Calculated properties

With DFT-HSE06, we obtain for Pt on Si's site in 3C-SiC in F-43m (3C polytype, charge +1, spin 1/2, about C1 symmetry, nucleus: C with 4 Si at 1.88 to 1.89 Å, 4.76 Å from the atom with the most spin, mean of 2 alike) an A_iso(¹³C) of 16.6 MHz, a dipolar part of the ¹³C hyperfine interaction, (A∥ − A_iso)/2 of 2.86 MHz, a Voronoi atomic spin population ρ of 0.027 electrons, a l = 0 projected spin population in the atom's PAW sphere of 0.003 electrons and a PAW-sphere p spin population of the atom of 0.015 electrons. Calculations on niobium at the hafnium position neighboring the nitrogen interstitial in monoclinic HfO2 in P21/c, no. 14 (charge +1, spin 1/2, about C1 symmetry, nucleus: Hf with 6 O at 2.03 to 2.24 Å and 1 N at 2.21 Å, 2.21 Å from the atom with the most spin) with DFT-HSE06 (remark: this charge is never the stable one) yield a Voronoi atomic spin population ρ of 0.002 electrons, a PAW-sphere p spin population of the atom of 0.001 electrons and a d-orbital spin population in the atom's PAW sphere of -0.001 electrons. Calculations on the reaction Si-N + CH3OH → Si-OCH3 + H-N of one molecule with one Si-N bond in amorphous phase of Si2N2O (one representative 1.75 Å bond, attacked Si coordinated by 1 O and 3 N, leaving N by 3 Si at 87° and 134° to that bond) with r2SCAN on r2SCAN+rVV10 geometries (remark: barely checked against measurements; a learned potential made the glass; other bonds change too; probably about 0.2 eV too low, to judge by coupled cluster on molecules; includes the molecule's move from another atom, where it may react more easily; the attacked bond doesn't fully break) yield a barrier height from the molecule's lowest-energy configuration adjacent to the bond of 3.52 eV. With DFT-r2SCAN, we obtain for an O atom (bonded to 2 In, 1 Ga and 1 Zn; to 1 In, 1 Ga and 1 Zn without the defect; 2.62 Å from the defect) at interstitial H (charge -1; as H on metal; nearest metals In at 1.9 Å, In at 2.0 Å, Ga at 3.0 Å, Ga at 3.2 Å and In at 3.4 Å) in amorphous mixed oxide of indium, gallium and zinc in the atomic proportions 2:3:1 (remark: not checked against measurements; a learned potential made the glass; the structure isn't a minimum in HSE06; usually not the lowest form at this charge; without the cell's charged background, about 0.2 eV higher per unit of positive charge; with the core hole its sign may differ) an initial-state chemical shift of the O 1s binding energy from its mean in the defect-free film of 0.31 eV and an O 1s BE shift (initial state only, same atom, defective minus pristine) of 0.14 eV. Calculations on gaseous Pd(PF3)3 (name: tris(trifluorophosphine)palladium) with G0W0@ωB97X-D3(BJ)//ωB97X-D3(BJ) (remark: not checked against measurements) yield a binding energy of the occupied level numbered 1 from the HOMO, degenerate sets counted once of 9.6 eV, a binding energy of the occupied level numbered 2 from the HOMO, degenerate sets counted once of 9.9 eV, a binding energy of the occupied level numbered 3 from the HOMO, degenerate sets counted once of 10.8 eV, a binding energy of the occupied level numbered 4 from the HOMO, degenerate sets counted once of 13.7 eV, a binding energy of the occupied level numbered 5 from the HOMO, degenerate sets counted once of 14.4 eV and a binding energy of the occupied level numbered 6 from the HOMO, degenerate sets counted once of 16.0 eV. Calculations on the band of the Mo-O stretch of O bonded to Mo (mixed with the Si-O stretch of O bonded to Mo and Si; the higher in wavenumber of 2 such; one mode per cell) at the reacting site after the step O-MoOCl3* + H → O-MoOCl2* + HCl (earlier: MoOCl4 binds at O-H and loses Cl as HCl) on α-cristobalite SiO2(101) surface with 4.9 single silanol groups per nm² (1.6 nm² surface cell) with DFT-PBEsol (remark: such values missed their lab check in r2SCAN+rVV10; the product may have lower forms) yield an ω_harm of 1032 1/cm. With DFT-PBEsol, we obtain for a single Sb atom adsorbed on monolayer 1T-PtSe2 (remark: the same calculation in r2SCAN+rVV10 missed its lab check on barriers) an adatom migration barrier for hopping in the most favorable direction of 0.640 eV. With rev-vdW-DF2, we obtain for the reaction Ru(CH2CHCHCH2)(PhEt)* → Ru(cyclo[C(CH2CH2)CHCHCHCHCH])(CH2CHCHCH2)* + H* on Ru(10-15) precovered with 11.8 H per nm² (1.69 nm² cell, PhEt: ethylbenzene) (remark: this method missed its lab check on clean surfaces' barriers) an E_a,app (from the gas-phase reactant) of -1.90 eV. Calculations on a surface Zn atom (bonded to H and 3 O; 1.4 Å below the adsorbate-free surface's top heavy atom) beside intact adsorbed trisilylamine on hydroxyl-terminated wurtzite ZnO(0001) with bridging OH at a surface density of 5.6 nm⁻² (at a coverage of 0.92/nm²) with r2SCAN+rVV10 (remark: the slab has an unscreened polarization field; at best metastable, as a reacted form is lower; a bond of the surface opens) yield a length of the Zn–H bond of 1.74 Å, a shortest Zn–O bond length of 1.92 Å and a largest bond length d(Zn–O) of 1.96 Å. Calculations on the reaction As-Se + HCl → As-Cl + H-Se of one molecule with one As-Se bond in amorphous phase of As2Se3 (attack on As bonded to 3 Se, cleaving one typical 2.42 Å bond to Se that bridges 2 As at 100°) with rev-vdW-DF2 on r2SCAN+rVV10 geometries (remark: barely checked against measurements; a learned potential made the glass; probably about 0.2 eV too low, to judge by coupled cluster on molecules; a higher saddle may lie on the way) yield a transition state energy E_TS (referenced to the free gas and pristine glass) of 0.96 eV and a barrier height from the molecule's lowest-energy configuration adjacent to the bond of 0.20 eV. Calculations on the reaction Si2H6* → SiH3SiH2* + H* on Si-terminated C54-TiSi2(111) precovered with 3.9 (Cp) per nm² (supercell area of 1.82 nm²) with RPBE//rev-vdW-DF2 (remark: the layer has a lower arrangement that the search missed; the saddle has no imaginary mode on a rigid slab; getting through the layer probably has a higher barrier; the reactant is unbound in this method, so this means little) yield an E_TS − E_IS, with the adsorbed reactant as initial state of 1.32 eV. Calculations on the carbon interstitial neighboring a zirconium-site vacancy in Zr3Al in Pm-3m, no. 221 with DFT-PBEsol (remark: not checked against measurements; probably only metastable against splitting into two defects) yield a defect formation energy relative to the lowest-energy C site at the Zr-rich limit where a native defect becomes spontaneous of 2.83 eV, a defect formation energy relative to the lowest-energy C site at the Al-rich limit where a native defect becomes spontaneous of 2.40 eV and an E_f − E_f,min for C sites at mid-range chemical potentials of 2.62 eV. With harmonic transition-state theory on r2SCAN+rVV10//rev-vdW-DF2, we obtain for H2O2* → 2 OH* on Cl-precovered Mo(110) (8.9 Cl/nm²) (supercell area of 1.12 nm²) (remark: the same calculation in rev-vdW-DF2 missed its lab check on clean surfaces' barriers; the layer rearranges into a higher form than its reference, and a lower one may exist; the barrier may be too high, as the path starts above the reactants' lowest state; the saddle is mainly another motion than the bond's breaking) a log10 of the site-normalized backward rate constant in s⁻¹ at unit coverages, 300 °C of -37.5. With DFT-r2SCAN, we obtain for an O atom (bonded to 2 Ga and 2 Zn; 3.99 Å from the defect) at an O vacancy holding one H (charge -1; as H on metal; the missing O was bonded to 2 In, 1 Ga and 1 Zn; nearest metals In at 1.8 Å, In at 2.2 Å, Ga at 2.4 Å, Zn at 2.8 Å and Zn at 3.4 Å) in amorphous mixed oxide of indium, gallium and zinc in the atomic proportions 2:1:3 (remark: such values missed their lab check; a learned potential made the glass; it may ionize in a larger cell; metals trap two of the electrons, and in HSE06 such forms are almost never as stable as charge +1; includes a lasting rearrangement of the glass) a ¹⁷O quadrupole coupling constant (C_Q) of 2.16 MHz and an EFG asymmetry parameter η of 0.05. With TASK, we obtain for an O vacancy with 2 N in place of 2 O beside it near the interface of amorphous HfO2 on amorphous InGaZn4O7 (0.6 Å into the a-InGaZn4O7 from interface 1) (remark: one site in one model; a metastable level in HSE06; the glass itself may hold the carrier; a nearby site is lower; a lower state of another sort isn't counted; includes a wider rearrangement of the stack; an unsure charge correction; the same calculation in HSE06 missed its lab check) a thermodynamic transition level ε(+5/+4) relative to the valence band maximum of amorphous InGaZn4O7 of 0.98 eV. Calculations on the reaction Si2Cl6* → 2 SiCl3* on Si-terminated CoSi2(111) precovered with 1.3 iPr-amd per nm² (1.49 nm² cell, iPr-amd: N,N'-diisopropylacetamidinate) with r2SCAN+rVV10//rev-vdW-DF2 (remark: the same calculation in rev-vdW-DF2 missed its lab check on clean surfaces' barriers; only an estimate, as no saddle converged) yield an E_TS − E_IS, with the adsorbed reactant as initial state of 2.21 eV and an E_a,app (from the gas-phase reactant) of 1.66 eV. With HISS, we obtain for near-interface C_O plus H in an a-Al2O3/a-InGaZnO4 stack (1.2 Å into the a-InGaZnO4 from interface 1) (remark: one site in one model; includes a wider rearrangement of the stack; the passivant doesn't stay bonded at the defect; its depth differs with its charge; not checked against measurements) a detachment energy of hydrogen as a free atom when the Fermi level lies at the conduction band edge of amorphous InGaZnO4 of 2.80 eV. With r2SCAN+rVV10, we obtain for an MFM capacitor at V = 0 (film: Pca21 HfO2 (001), both electrodes: Pt (111)) (MFM stack with abrupt interfaces, single-domain FE of 8 cation layers, FCC platinum strained to the FE lattice, P counted from nonpolar cubic fluorite) (remark: this method missed its lab check; the electrode is strained by up to 6.2%; an electrode reconstructed; includes any change in the interface's bonding) a change in electron Schottky barrier height on polarization reversal (P away from minus toward the electrode) of -0.54 eV and an effective electrode screening length (λ_eff) of -0.040 Å. Calculations on a kink in the B step (close-packed, with a triangular microfacet) on the (111) surface of Al in Fm-3m (unreconstructed, from the vicinal (17 19 9) surface with kinks 12.8 Å apart and terraces 8.2 Å wide) with r2SCAN+rVV10 on rescaled PBEsol geometries (remark: this method missed its lab check; not converged with the slab's thickness or the k-mesh) yield an E_kink of 75 meV, an average thermal kink spacing estimated at 25 °C for non-interacting kinks of 3.0 nm, an average thermal kink spacing estimated at 200 °C for non-interacting kinks of 1.2 nm and an average thermal kink spacing estimated at 400 °C for non-interacting kinks of 0.80 nm. Calculations on mercury at the gallium position in wurtzite GaN (charge 0, spin 1/2, about Cs symmetry, nucleus: Ga with 4 N at 1.92 to 1.95 Å, 4.79 Å from the atom with the most spin, mean of 2 alike) with r2SCAN on HSE06 geometries (remark: the isotropic part lacks core polarization; in a test radical the isotropic part was over 25% off the all-electron value) yield an isotropic hyperfine parameter a(⁶⁹Ga) of -12.3 MHz and a ⁶⁹Ga anisotropic hyperfine parameter b (A∥ = a + 2b) of 0.80 MHz. Calculations on an Al atom (in C2H6AlO; bonded to O and C, and to 2 O of the surface) of the adsorbed product of the step O-AlEt2* + H2O → O-AlEt(OH)* + C2H6 (earlier: AlEt3 monomer binds at O-H and loses Et as C2H6) on (0001)-oriented hexagonal La2O3 with a hydroxylated surface carrying 10.0 OH sites per nm² (at a coverage of 0.83/nm²) with r2SCAN on r2SCAN+rVV10 geometries (remark: one of several forms of this termination; the surface is metastable, as it has a lower form; the product may have lower forms) yield a net Bader charge of the aluminum atom in the ground state of 2.41 e. Calculations on SiH3CH3(ads) → CH3(ads) + SiH3(ads) on NbSi2(10-12) (Si termination, Br precoverage 6.5 nm⁻²) (supercell area of 1.53 nm²) with RPBE//rev-vdW-DF2 (remark: the surface itself rearranges; the layer rearranges into a higher form than its reference, and a lower one may exist; the clean surface was searched harder than the layer; it binds differently on the clean surface) yield a ΔE_a,app (covered − clean), with gas-phase reference states of 1.39 eV. Calculations on an ordered monolayer of the phosphonic acid C11H23O3P (R-PO(OH)2 → RPO3H* + H*, R = undec-10-enyl, H* on a surface anion) on bare (001) surface of the monoclinic polymorph of WO3 (Γ = 1.84 molecules nm⁻², 1/cell) with BEEF-vdW on rev-vdW-DF2 geometries (remark: not checked against measurements; protons moved, so the layer isn't quite the equation's product) yield an energy of reaction per attached molecule starting from the unfunctionalised substrate and the gas (negative if downhill) of -2.17 eV. Calculations on beryllium at the gallium position neighboring fluorine at the oxygen position in monoclinic Ga2O3 (charge +1, spin 1/2, on the Ga site with 4 O at a mean 1.84 Å and the O site with 3 Ga at a mean 1.91 Å, about C1 symmetry, nucleus: Ga with 6 O at 1.91 to 2.13 Å, 2.13 Å from the atom with the most spin) with r2SCAN on HSE06 geometries yield a ⁶⁹Ga quadrupole coupling constant of 15.1 MHz and a Voronoi atomic spin population ρ of -0.006 electrons.